With r2SCAN+rVV10, we obtain for a free-standing (001) film of 6 cation layers cut from polar orthorhombic (Pca21) Hf0.5Zr0.5O2 (polar axis c, Hf and Zr in alternate planes, 1×2 cell, with 2 × (OH⁻ added on the positive face and H⁺ added on the negative face), doped with 1 Ca for Hf and 1 O vacancy per 53 Å² cell, dopants in the outermost cation layer at the polarization's negative face) (remark: not checked against measurements; sensitive to the arrangement of H) a change in vacuum-level discontinuity on dopant incorporation (surface with positive polarization charge minus surface with negative polarization charge) of -0.82 eV.
Calculations on a vacuum-separated HfO$_{2}$ (101) slab containing 6 cation planes and constructed from the tetragonal structure (space group P42/nmc) (indexed on a 3.6 × 3.6 × 5.2 Å cell, with 2 H2O taken up on each face, doped with 1 Si for Hf per 45 Å² cell, dopants in the second cation layer at the face with the lower vacuum level before doping) with PBEsol on r2SCAN+rVV10 geometries (remark: not checked against measurements; sensitive to the arrangement of H) yield a vacuum-level offset relative to its undoped value (high-E$_{vac}$ face minus low-E$_{vac}$ face, labelled prior to doping) of 0.65 eV.
Calculations on an m-ZrO$_{2}$ ($\bar{1}$11) slab in vacuum (P21/c, 6 cation layers) (with 2 H2O taken up on each face, doped with 1 La for Zr and 1 interstitial H per 44 Å² cell, dopants in the second cation layer) with r2SCAN on r2SCAN+rVV10 geometries (remark: not checked against measurements; sensitive to the arrangement of H) yield a ΔE$_{vac}$(doped) − ΔE$_{vac}$(undoped) with ΔE$_{vac}$ taken as dopant-side face minus far face of -0.24 eV.
With PBEsol on r2SCAN+rVV10 geometries, we obtain for a wurtzite ZnO (0001) slab model (space group P63mc, 7 cation layers, no substrate) (2×2 cell, with 2 × (OH⁻ added on the positive face and H⁺ added on the negative face), doped with 1 In for Zn and 1 N for O per 36 Å² cell, dopants in the outermost cation layer at the polarization's negative face) (remark: not checked against measurements; sensitive to the arrangement of H) a change in vacuum-level discontinuity on dopant incorporation (surface with positive polarization charge minus surface with negative polarization charge) of -0.36 eV.
With r2SCAN on r2SCAN+rVV10 geometries, we obtain for a polar o-phase (Pca21) Hf$_{0.5}$Zr$_{0.5}$O$_{2}$ (111) film with 6 layers of metal ions and vacuum on both sides (polar axis c, Hf and Zr in alternate planes, with 1 × (OH⁻ added on the positive face and H⁺ added on the negative face), doped with 1 Ge for Hf per 45 Å² cell, dopants in the outermost cation layer at the polarization's positive face) (remark: not checked against measurements; sensitive to the arrangement of H) a change in vacuum-level discontinuity on dopant incorporation (surface with positive polarization charge minus surface with negative polarization charge) of 1.14 eV.
With r2SCAN+rVV10, we obtain for an m-HfO$_{2}$ ($\bar{1}$11) slab in vacuum (P21/c, 6 cation layers) (with 2 H2O taken up on each face, doped with 1 La for Hf and 1 interstitial H per 44 Å² cell, dopants in the outermost cation layer) (remark: not checked against measurements; sensitive to the arrangement of H) a ΔE$_{vac}$(doped) − ΔE$_{vac}$(undoped) with ΔE$_{vac}$ taken as dopant-side face minus far face of -0.20 eV.
With LDA on r2SCAN+rVV10 geometries, we obtain for a polar o-phase (Pca21) Hf$_{0.5}$Zr$_{0.5}$O$_{2}$ (111) film with 6 layers of metal ions and vacuum on both sides (polar axis c, Hf and Zr in alternate planes, with 1 × (OH⁻ added on the positive face and H⁺ added on the negative face), doped with 1 Si for Hf per 45 Å² cell, dopants in the outermost cation layer at the polarization's positive face) (remark: not checked against measurements; sensitive to the arrangement of H) a change in vacuum-level discontinuity on dopant incorporation (surface with positive polarization charge minus surface with negative polarization charge) of -0.27 eV.
Calculations on a polar o-phase (Pca21) ZrO$_{2}$ (111) film with 6 layers of metal ions and vacuum on both sides (polar c axis, 1 OH⁻ and 1 H⁺ on the positive and negative faces respectively, doping 2 Y_Zr and 1 O vacancy per 46 Å², dopants at the negative-face surface cation layer) with r2SCAN+rVV10 (remark: not checked against measurements; includes a lasting rearrangement of the host; sensitive to the arrangement of H) yield a change in vacuum-level discontinuity on dopant incorporation (surface with positive polarization charge minus surface with negative polarization charge) of 0.72 eV.
With PBEsol on r2SCAN+rVV10 geometries, we obtain for an m-HfO$_{2}$ ($\bar{1}$11) slab in vacuum (P21/c, 6 cation layers) (with 2 H2O taken up on each face, doped with 2 N for O and 1 O vacancy per 44 Å² cell, dopants in the outermost cation layer) (remark: not checked against measurements; sensitive to the arrangement of H) a ΔE$_{vac}$(doped) − ΔE$_{vac}$(undoped) with ΔE$_{vac}$ taken as dopant-side face minus far face of -0.77 eV.